Computed values

Crystal, Space group, Case, Theory, Result, lab value
Sr2(CN2)Cl2, "C2/m, monoclinic", -, r2SCAN+rVV10, shear modulus 19 GPa; Young's modulus 51 GPa, -
BaRh2B2, "I4/mmm, tetragonal", -, r²SCAN, formation energy -0.58 eV per atom, -
Ti2CrPd, P4/mmm, -, r²SCAN, bulk modulus 150 GPa, -
La31Sc, "Pm-3m, cubic", -, r²SCAN, largest atomic moment 0.88 μB; magnetisation 0.00 T; size of the spin polarisation at Fermi level 0.00 %; lead of parallel spins over the best other order -72 meV per magnetic atom, -
Li2SrI4, "C2/m, monoclinic", -, HSE06, computed band gap 5.04 eV, -
SbS2, "C2/m, monoclinic", rhodium atom occupying an antimony lattice site (Rh_Sb), "r2SCAN+rVV10, against HSE06's band edges", "defect's acceptor level, above the valence-band top 0.99 eV; defect's deepest level, from the nearer band edge 0.73 eV", -
NiSnO3, R-3, -, "a learned potential, on slabs that it relaxed and DFT didn't", "mean surface energy of the equilibrium shape, from slabs that a learned potential relaxed and DFT didn't 1.52 J/m²; share of the equilibrium shape on its main form of face, from slabs that a learned potential relaxed and DFT didn't 24 %; flatness of the equilibrium shape, from slabs that a learned potential relaxed and DFT didn't 1.59; elongation of the equilibrium shape, from slabs that a learned potential relaxed and DFT didn't 1; sphericity of the equilibrium shape, from slabs that a learned potential relaxed and DFT didn't 0.93", -
Cd4TeSe2S, "I-42m, tetragonal", -, r2SCAN+rVV10, formation energy -0.68 eV per atom, -
Co2V2O7 (cobalt pyrovanadate), "P2_1/c, monoclinic", -, r2SCAN+U, largest atomic moment 2.59 μB; magnetisation 0.00 T; lead of parallel spins over the best other order -3 meV per magnetic atom, -
La2Sn2O7 (lanthanum stannate), "Fd-3m, cubic", -, HSE06, computed least direct gap 4.48 eV, band gap 4.5 eV (pyrochlore)
Cs3(O2)2, Fdd2, -, r²SCAN, density 4.36 g/cm³; energy above competing phases -4 meV/atom; cohesive energy 2.98 eV/atom; states at Fermi level 0.48 per eV per atom, -
AcRh2Ga2, P4/nmm, -, r²SCAN, volume 19.6 Å³ per atom, -